Compound  Method  Remark  Interface separation energy [J/m2]  Wad (capped at 2γ_metal) [J/m2]  Contact angle [degrees]
SnO2(101)–Pd(001) interface  r2SCAN+rVV10  this method failed a lab check: a work of adhesion's change between two substrates  1.92  1.92  94.8